Calculated properties

compound  case  method  net spin magnetization summed over all Hf sites [electrons]  net spin magnetization summed over all La sites [electrons]  net spin magnetization summed over all O sites [electrons]  net spin magnetization summed over all Ta sites [electrons]
monoclinic hafnia  substitutional lanthanum on the hafnium site paired with substitutional tantalum on the hafnium site, q = +1, S = 1/2, approximately C1 symmetry  DD-PBE0 on HSE06 geometries  -0.03  0.02  1.00  0.00